DFT results

[vdW-DF2] iridium(IV) oxide (IrO₂) (No. 136), point defect Re_Ir, 1 in 8 (remark: doubtful: it includes the strain energy of another functional's geometry): energy of substitution = -2.2 eV
[MS1] Ca2Cu4PtGe3 (P-4m2): N(E) within ~0.4 eV of E_F = 0.374 states/eV per atom
[HSE] RhPd₃ (No. 139), (100)-oriented surface, 5.8 Å film: net spin moment = 0.7 Bohr magnetons per atom
[PBEsol+SOC] Ru₂Co₃ (No. 71), (001)-oriented surface, 12.6 Å film: net spin moment = 1.0 Bohr magnetons per atom